First-principles data

Formula; System; Method; Remark; EB(Hf 4f7/2) − EB(substrate Hf 4f7/2) [eV]; Initial-state contribution to the Hf 4f7/2 core-level shift relative to the substrate peak [eV]; Final-state component of the Hf 4f7/2 CLS (referenced to the substrate line) [eV]
hydroxylated monoclinic HfO2 (-111) facet with 2.3 terminal OH and 2.3 μ-OH groups per nm²; "surface Hf atom (bonded to 6 O, and to O of the adsorbate; 1.7 Å below the adsorbate-free surface's top heavy atom) beside the adsorbed product of the step O-HfCl3* + H2O → O-HfCl2(OH)* + HCl (earlier: HfCl4 binds at O-H and loses Cl as HCl), adsorbed at a surface density of 0.76 × 10¹⁴ per cm²"; r²SCAN ΔSCF on r²SCAN+rVV10 geometries; "its lab check passed, but had no case like this; the product may have lower forms; less sure for a transition metal in a compound"; 0.09; 0.00; 0.09